First-principles data

Calculations on the (010) Cd3Se2Te surface [Fdd2] (19.8 Å thick) with r²SCAN yield a surface energy of 0.30 J/m2. Calculations on the (11-20) InTi4MgN2 surface [P-6m2] (7.6 Å thick) with SevenNet-0 (machine-learned potential) yield a surface energy of 1.60 J/m2. With GGA-PBEsol, we obtain for the (10-10) CaSbF6 surface [R-3] (8.7 Å thick) a surface energy of 0.14 J/m2. With PET-OMAD-S (machine-learned potential), we obtain for the (100) surface of Zr4TiIn3 [I4/mmm] (10.8 Å film) a surface energy of 1.49 J/m2.